When AgNi (P-6m2, No. 187) is calculated with PBEsol, the crystallographic density D<sub>x</sub> is 10.17 g cm⁻³, the average nearest-neighbor distance is 2.674 Å, the a-axis length is 2.684 Å, the lattice constant c is 4.359 Å and the mean Ni-site bond distance (CN = 12) is 2.679 Å.
When Ta3WC4 (C2/c) is calculated with LDA, the crystallographic density D<sub>x</sub> is 15.25 g cm⁻³, the average nearest-neighbor distance is 2.177 Å, the a-axis length is 10.72 Å, the cell parameter along the b axis is 6.215 Å, the lattice constant c is 5.369 Å and the β (conventional cell) is 109.5 degrees.
We ran PBE on C14 Co<sub>2</sub>Ta (antiferromagnetic order between adjacent (11-20) planes) and found that its crystallographic density D<sub>x</sub> is 13.10 g cm⁻³ and its average nearest-neighbor distance is 2.501 Å. Experimentally, Co2Ta (α, MgZn2 type, P63/mmc) has a density of 12.73 g/cm³ (X-ray density, X-ray diffraction).
When O<sub>12</sub>SeW<sub>3</sub> (Pmmm, No. 47) is calculated with PBE, the crystallographic density D<sub>x</sub> is 6.351 g cm⁻³, the average nearest-neighbor distance is 1.867 Å, the a-axis length is 3.801 Å, the cell parameter along the b axis is 5.319 Å, the lattice constant c is 10.64 Å and the mean Se-site bond distance (CN = 6) is 1.826 Å.
We ran PBE on AgLa<sub>2</sub>Zn (P4/mmm, No. 123) and found that its crystallographic density D<sub>x</sub> is 6.848 g cm⁻³, its average nearest-neighbor distance is 3.270 Å, its a-axis length is 3.814 Å, its lattice constant c is 7.519 Å and its mean Ag-site bond distance (CN = 8) is 3.322 Å.
We ran PBE on wurtzite AlAs (P63mc) and found that its crystallographic density D<sub>x</sub> is 3.593 g cm⁻³, its average nearest-neighbor distance is 2.480 Å, its a-axis length is 4.045 Å, its lattice constant c is 6.646 Å and its mean As-site bond distance (CN = 4) is 2.482 Å. As measured, AlAs (cubic, F-43m) has a density of 3.76 g/cm³ (300 K).
When NiO<sub>6</sub>Sr<sub>2</sub>Te (I4/m, No. 87) is calculated with PBEsol, the crystallographic density D<sub>x</sub> is 6.191 g cm⁻³, the average nearest-neighbor distance is 2.076 Å, the a-axis length is 5.514 Å, the lattice constant c is 8.071 Å and the mean Ni-site bond distance (CN = 4) is 2.027 Å. In the lab, NiO6Sr2Te (monoclinic distorted perovskite, C2/m) shows a density of 6.15 g/cm³ (X-ray density, X-ray diffraction).
We ran PBE on SeZn (P6<sub>4</sub>22, No. 181) and found that its crystallographic density D<sub>x</sub> is 5.614 g cm⁻³, its average nearest-neighbor distance is 2.523 Å, its a-axis length is 4.020 Å, its lattice constant c is 9.150 Å and its mean Se-site bond distance (CN = 4) is 2.523 Å. As measured, SeZn (zincblende, F-43m) has a density of 5.27 g/cm³.
We ran PBE+D3(BJ) on MoS<sub>8</sub>TiW<sub>2</sub> (P3m1, No. 156) and found that its crystallographic density D<sub>x</sub> is 6.062 g cm⁻³, its average nearest-neighbor distance is 2.407 Å, its a-axis length is 3.183 Å, its lattice constant c is 23.98 Å and its mean Ti-site bond distance (CN = 6) is 2.396 Å.
We ran LDA on MgZnF4 (Cmmm) and found that its crystallographic density D<sub>x</sub> is 4.262 g cm⁻³, its average nearest-neighbor distance is 1.964 Å, its a-axis length is 6.485 Å, its cell parameter along the b axis is 6.515 Å, its lattice constant c is 3.056 Å and its mean Mg-site bond distance (CN = 6) is 1.966 Å.
When Pb<sub>2</sub>Ru (P4<sub>2</sub>/mnm, No. 136) is calculated with PBEsol, the crystallographic density D<sub>x</sub> is 11.17 g cm⁻³, the average nearest-neighbor distance is 2.659 Å, the a-axis length is 6.738 Å, the lattice constant c is 3.375 Å and the mean Pb-site bond distance (CN = 6) is 3.099 Å.
We ran rVV10 on MoReTe<sub>4</sub> (Pm, No. 6) and found that its crystallographic density D<sub>x</sub> is 8.163 g cm⁻³, its average nearest-neighbor distance is 2.752 Å, its a-axis length is 6.391 Å, its cell parameter along the b axis is 3.548 Å, its lattice constant c is 14.23 Å and its mean Re-site bond distance (CN = 8) is 2.821 Å.
When Pb3HfTi2O9 (P4/mmm) is calculated with PBE, the crystallographic density D<sub>x</sub> is 8.728 g cm⁻³, the average nearest-neighbor distance is 2.149 Å, the a-axis length is 4.056 Å, the lattice constant c is 12.03 Å and the mean Hf-site bond distance (CN = 6) is 2.061 Å.
We ran PBE on Sc3YN (Pm-3m) and found that its crystallographic density D<sub>x</sub> is 3.938 g cm⁻³, its average nearest-neighbor distance is 2.515 Å, its a-axis length is 4.646 Å and its mean Y-site bond distance (CN = 12) is 3.285 Å.
When Ag<sub>2</sub>NaNbS<sub>4</sub> (I-42m, No. 121) is calculated with LDA, the crystallographic density D<sub>x</sub> is 4.188 g cm⁻³, the average nearest-neighbor distance is 2.375 Å, the a-axis length is 5.962 Å, the lattice constant c is 10.26 Å and the mean Nb-site bond distance (CN = 4) is 2.275 Å.
When AuIn<sub>8</sub>Sb (C222, No. 21) is calculated with r2SCAN, the crystallographic density D<sub>x</sub> is 7.792 g cm⁻³, the average nearest-neighbor distance is 2.869 Å, the a-axis length is 6.761 Å, the cell parameter along the b axis is 11.88 Å, the lattice constant c is 6.564 Å and the mean In-site bond distance (CN = 6) is 3.099 Å.
We ran PBE on HgSe2 (Pa-3) and found that its crystallographic density D<sub>x</sub> is 7.346 g cm⁻³, its average nearest-neighbor distance is 2.555 Å, its a-axis length is 6.870 Å and its mean first-shell distance at the Se site is 2.374 Å.
We ran PBEsol on Al<sub>8</sub>Co<sub>3</sub>Pt<sub>5</sub> (Pmmm, No. 47) and found that its crystallographic density D<sub>x</sub> is 10.72 g cm⁻³, its average nearest-neighbor distance is 2.544 Å, its a-axis length is 3.051 Å, its cell parameter along the b axis is 5.992 Å, its lattice constant c is 11.59 Å and its mean first-shell distance at the Pt site is 2.708 Å.
When simple cubic As is calculated with r2SCAN, the crystallographic density D<sub>x</sub> is 6.274 g cm⁻³, the average nearest-neighbor distance is 2.707 Å, the a-axis length is 2.707 Å and the mean As-site bond distance (CN = 6) is 2.707 Å. Experimentally, As (trigonal, R-3m) has a density of 5.7 g/cm³ (native mineral).
When GeS<sub>8</sub>Sb<sub>4</sub>Sn (C2/m, No. 12) is calculated with rVV10, the crystallographic density D<sub>x</sub> is 4.489 g cm⁻³, the average nearest-neighbor distance is 2.721 Å, the a-axis length is 25.13 Å, the cell parameter along the b axis is 3.979 Å, the lattice constant c is 6.950 Å and the β (conventional cell) is 95.43 degrees.
We ran PBEsol on Ti2Ag (I4/mmm) and found that its crystallographic density D<sub>x</sub> is 6.803 g cm⁻³, its average nearest-neighbor distance is 2.808 Å, its a-axis length is 2.884 Å, its lattice constant c is 11.95 Å and its mean Ti-site bond distance (CN = 12) is 2.849 Å. In experiments on Ti2Ag (I4/mmm), a = 2.95 Å (MoSi2 type (C11b)).
When 3R-CuO<sub>2</sub>Sc is calculated with PBE, the crystallographic density D<sub>x</sub> is 4.452 g cm⁻³, the average nearest-neighbor distance is 1.918 Å, the a-axis length is 3.249 Å, the lattice constant c is 17.20 Å and the mean Sc-site bond distance (CN = 6) is 2.136 Å. As measured, CuO2Sc (R-3m) has a = 3.22, c = 17.099 Å (delafossite).
When Ba<sub>2</sub>F<sub>2</sub>Mn<sub>2</sub>OSe<sub>2</sub> (I4/mmm, No. 139) (antiferromagnetic order between adjacent (101) planes) is calculated with PBEsol, the crystallographic density D<sub>x</sub> is 5.772 g cm⁻³ and the average nearest-neighbor distance is 2.470 Å.
We ran PBE on Ca<sub>2</sub>Ni<sub>3</sub>O<sub>5</sub> (Immm, No. 71) and found that its crystallographic density D<sub>x</sub> is 4.946 g cm⁻³, its average nearest-neighbor distance is 2.025 Å, its a-axis length is 3.164 Å, its cell parameter along the b axis is 3.914 Å, its lattice constant c is 18.23 Å and its mean first-shell distance at the Ni site is 1.985 Å.
When LaIn3B4O12 (R32) is calculated with PBE, the crystallographic density D<sub>x</sub> is 5.019 g cm⁻³, the average nearest-neighbor distance is 1.552 Å, the a-axis length is 10.01 Å, the lattice constant c is 8.221 Å and the mean In-site bond distance (CN = 6) is 2.181 Å.
When Ni<sub>2</sub>ScV (P4/mmm, No. 123) is calculated with PBEsol, the crystallographic density D<sub>x</sub> is 6.528 g cm⁻³, the average nearest-neighbor distance is 2.531 Å, the a-axis length is 2.942 Å, the lattice constant c is 6.268 Å and the mean Ni-site bond distance (CN = 13) is 2.712 Å.
We ran PBE+D3(BJ) on MoSTe (R3m, No. 160) and found that its crystallographic density D<sub>x</sub> is 7.027 g cm⁻³, its average nearest-neighbor distance is 2.515 Å, its a-axis length is 3.324 Å, its lattice constant c is 18.94 Å and its mean Mo-site bond distance (CN = 6) is 2.565 Å.
When CN<sub>2</sub>NbZr<sub>2</sub> (Cm, No. 8) (ordered Cm structure with 67% unlike-atom pairs) is calculated with PBEsol, the crystallographic density D<sub>x</sub> is 6.975 g cm⁻³, the average nearest-neighbor distance is 2.167 Å, the a-axis length is 10.58 Å, the cell parameter along the b axis is 5.992 Å, the lattice constant c is 5.497 Å and the β (conventional cell) is 120.5 degrees.
We ran rev-vdW-DF2 on GeZrCSn (P3m1) and found that its crystallographic density D<sub>x</sub> is 6.013 g cm⁻³, its average nearest-neighbor distance is 2.362 Å, its a-axis length is 3.481 Å, its lattice constant c is 15.50 Å and its mean first-shell distance at the Zr site is 2.558 Å.
When Cs4MgAs2Cl12 (R-3m) is calculated with PBEsol, the crystallographic density D<sub>x</sub> is 3.434 g cm⁻³, the average nearest-neighbor distance is 2.649 Å, the a-axis length is 7.303 Å, the lattice constant c is 35.53 Å and the mean Mg-site bond distance (CN = 6) is 2.501 Å.
When rutile O<sub>2</sub>V (P4<sub>2</sub>/mnm, No. 136) is calculated with PBEsol, the crystallographic density D<sub>x</sub> is 4.774 g cm⁻³, the average nearest-neighbor distance is 1.905 Å, the a-axis length is 4.537 Å, the lattice constant c is 2.803 Å and the mean V-site bond distance (CN = 6) is 1.909 Å. As measured, O2V (P42/mnm) has a density of 4.65 g/cm³ (C4 (rutile type)) and a = 4.555, c = 2.851 Å (rutile, metallic phase, above transition temperature).
When Cd2Zn2Se2TeS (P31m) is calculated with PBEsol, the crystallographic density D<sub>x</sub> is 5.471 g cm⁻³, the average nearest-neighbor distance is 2.481 Å, the a-axis length is 7.180 Å and the lattice constant c is 13.73 Å.